{"formula": "TiP2O6F2", "sg": "P-3m1", "case": "sheet, 2 layers", "xc": "r2SCAN meta-GGA", "electron affinity [eV]": 5.3}
{"formula": "Ag2RhCl6", "sg": "R-3, no. 148", "case": "neutral O(i), simulation box of 36 atoms", "xc": "HSE06+D3(BJ)", "density of states within about 0.4 eV of the Fermi level [states/eV per atom]": 0.497}
{"formula": "ScTiNi4Al2", "sg": "P4/mmm, no. 123", "xc": "r2SCAN meta-GGA", "density of states within about 0.4 eV of the Fermi level [states/eV per atom]": 0.647}
{"formula": "BaCu4As2", "sg": "R-3m, no. 166", "case": "S(As), 1 out of 8", "xc": "r2SCAN meta-GGA", "density of states within about 0.4 eV of the Fermi level [states/eV per atom]": 0.242}
{"formula": "HfZrBi(110) surface", "sg": "I4mm, no. 107", "case": "film thickness 7.9 Å", "xc": "HSE06 hybrid DFT", "calculated band gap [eV]": 0.0}
{"formula": "In3Bi2SbS6", "sg": "Cm", "xc": "r2SCAN+rVV10", "remark": "doubtful", "hole mass (harmonic mean over directions) [m_e]": 0.344}
{"formula": "Sc2ZrPd(110) surface", "sg": "P4/mmm, no. 123", "case": "film thickness 4.6 Å", "xc": "DFT (PBEsol)", "surface energy [J/m2]": 1.3}
{"formula": "FePt4Ni4", "sg": "I4/mmm, no. 139", "xc": "mBEEF", "remark": "doubtful: it includes the strain energy of another functional's geometry", "energy of formation [eV/atom]": -0.2}
{"formula": "CuV2F12", "case": "O(F) (site 6 of 6) in a sheet, O doping level: 8.33%", "xc": "r2SCAN meta-GGA", "remark": "doubtful", "ionization energy [eV]": 8.7}
{"formula": "YSc2H3I6", "sg": "Cm, no. 8", "xc": "DFT-LDA", "remark": "doubtful", "mean electron mass [m_e]": 1.20}
{"formula": "Ni2CuSn4(0001) surface", "sg": "R-3m, no. 166", "case": "film thickness 8.6 Å", "xc": "HSE12s", "calculated band gap [eV]": 0.0}
{"formula": "Sb3O4Cl", "sg": "P2/c, no. 13", "case": "neutral Vac(O) (2-fold site), pure-element reservoirs, 32-atom supercell", "xc": "SevenNet-l3i5 (machine-learned potential)", "defect formation energy [eV]": 3.5}
{"formula": "MnCo5Ga2(100) surface", "sg": "I4/mmm, no. 139", "case": "film thickness 10.0 Å", "xc": "DFT (PBEsol)", "surface energy [J/m2]": 2.0}
{"formula": "Nb3WMo6(100) surface", "sg": "P21/m, no. 11", "case": "film thickness 15.0 Å", "xc": "HSE03", "work function [eV]": 3.5}
{"formula": "V2AuS4", "sg": "Imm2", "case": "(110) surface, 9.2 Å film", "xc": "HSE12s", "work function [eV]": 5.0}
{"formula": "NaIn2GaI4", "sg": "P2/m, no. 10", "xc": "DFT (PBEsol)", "lattice constant a [Å]": 8.059, "lattice constant b [Å]": 4.647, "lattice constant c [Å]": 8.197}